DFT results

## MnPtCuAl, (110) film, about 11 Å thick, with Ga for the outermost Al
HSE06 results
net moment: 1.10 μB/atom

## GeNb, slab cut parallel to the (001) plane, thickness: approx. 10 Å
HSE12s results
work function: 4.07 eV

## I3NaO8 (P-4)
M08-SO results
calculated widest gap near the Fermi level: 7.666 eV
calculated gap between filled and empty levels: 7.666 eV

## O2Si (Ibam), Re at the Si position (ReSi) (site 1 of 2), 1 out of 12
SCAN+rVV10 results
net spin moment of the cell: 1 μB
largest spin moment on one atom: 0.791 μB